Simulation summary

With RPBE, we obtain for the Ag$_2$HgGeTe$_4$(101) surface (I-4, #82) (remark: relaxed again to a volume 8% larger than its try's) a H adsorption energy (RPBE) of 0.59 eV.
With RPBE, we obtain for the InMo$_3$Se$_3$(10-10) surface (P6$_3$/m, #176) (remark: relaxed again to a volume 9% larger than its try's) a H adsorption energy (RPBE) of 0.35 eV, a ΔE$_{ads}$(OH) at the RPBE level of -0.462 eV and a ΔE_H* − ΔE_OH* from RPBE of 0.81 eV.
With RPBE, we obtain for the Fe$_5$Pd$_7$(001) surface (C2/m, #12) a H adsorption energy (RPBE) of -0.26 eV, a S adsorption energy (RPBE) of -1.382 eV and a hydrogen adsorption energy minus sulfur adsorption energy calculated with the RPBE functional of 1.12 eV.
With RPBE, we obtain for Pd$_7$Ga$_3$ (C2/m, #12) a H adsorption energy (RPBE) of -0.32 eV.
With RPBE, we obtain for the Cu$_6$ZnIn(001) surface (Pmm2, #25) (remark: relaxed again to a volume 8% larger than its try's) a H adsorption energy (RPBE) of -0.10 eV.
With RPBE, we obtain for the Fe$_5$Ir$_7$(201) surface (Cmmm, #65) a H adsorption energy (RPBE) of -0.48 eV, an O adsorption energy (RPBE) of 0.02 eV and a hydrogen adsorption energy minus oxygen adsorption energy calculated with the RPBE functional of -0.50 eV.
With RPBE, we obtain for the Zr$_3$N(11-23) surface (R-3c, #167) (slab: large) a H adsorption energy (RPBE) of -1.26 eV, a ΔE$_{ads}$(OH) at the RPBE level of -2.606 eV and a ΔE_H* − ΔE_OH* from RPBE of 1.35 eV.
With RPBE, we obtain for the Zr$_3$Ru$_5$Si$_2$(311) surface (P4/mbm, #127) a H adsorption energy (RPBE) of -0.921 eV.
With RPBE, we obtain for the (110) surface of Ta3Si (P42/n) a H adsorption energy (RPBE) of -0.81 eV.
With RPBE, we obtain for the PrNi$_3$Ge$_2$(100) surface (C2/m, #12) a H adsorption energy (RPBE) of -0.59 eV, a S adsorption energy (RPBE) of -1.871 eV and a hydrogen adsorption energy minus sulfur adsorption energy calculated with the RPBE functional of 1.28 eV.
With RPBE, we obtain for the CeNi(010) surface (Cmcm, #63) a H adsorption energy (RPBE) of -0.51 eV, a ΔE$_{ads}$(OH) at the RPBE level of -1.54 eV and a ΔE_H* − ΔE_OH* from RPBE of 1.03 eV.
Calculations on the (001) tetragonal Li2 Pd2 Tm1 surface (I4/mmm, no. 139) with RPBE yield a H adsorption energy (RPBE) of -0.08 eV, a S adsorption energy (RPBE) of -2.11 eV and a hydrogen adsorption energy minus sulfur adsorption energy calculated with the RPBE functional of 2.03 eV.
Calculations on the ScTaC(0001) surface (P-3m1, #164) (slab: large) with RPBE yield a H adsorption energy (RPBE) of -1.066 eV.
With RPBE, we obtain for Tm$_2$SnTe (I4$_1$/amd, #141) a H adsorption energy (RPBE) of 0.32 eV.
With RPBE, we obtain for the MgPdTe(100) surface (F-43m, #216) a H adsorption energy (RPBE) of 0.46 eV.
Calculations on the (10-1) surface of VMn3P4 (Pm) (slab: large) with RPBE yield a H adsorption energy (RPBE) of -0.49 eV, a Cl adsorption energy (RPBE) of -1.45 eV and a hydrogen adsorption energy minus chlorine adsorption energy calculated with the RPBE functional of 0.96 eV.
With RPBE, we obtain for Pd4S (P-421c) a H adsorption energy (RPBE) of -0.38 eV.
With RPBE, we obtain for the (130) surface of Nb4GaC2 (Cmcm) a H adsorption energy (RPBE) of -1.19 eV, a Cl adsorption energy (RPBE) of -2.34 eV and a hydrogen adsorption energy minus chlorine adsorption energy calculated with the RPBE functional of 1.15 eV.
With RPBE, we obtain for the Zr$_2$TcRu(110) surface (Fm-3m, #225) a H adsorption energy (RPBE) of -0.942 eV.
With RPBE, we obtain for the (100) surface of Fe2CoAl (P4/nmm) a H adsorption energy (RPBE) of -0.65 eV, a ΔE$_{ads}$(OH) at the RPBE level of -0.55 eV and a ΔE_H* − ΔE_OH* from RPBE of -0.10 eV.
With RPBE, we obtain for the Pd$_5$TlAs(001) surface (P4/mmm, #123) a H adsorption energy (RPBE) of -0.18 eV.
With RPBE, we obtain for tetragonal Cu4 Ge2 Tm1 (P42/mnm, no. 136) a H adsorption energy (RPBE) of -0.20 eV.
Calculations on the Ga$_8$As$_7$N(110) surface (F-43m, #216) with RPBE yield a H adsorption energy (RPBE) of -0.59 eV.
Calculations on the PuRu$_2$Si$_2$(001) surface (I4/mmm, #139) with RPBE yield a H adsorption energy (RPBE) of -0.12 eV.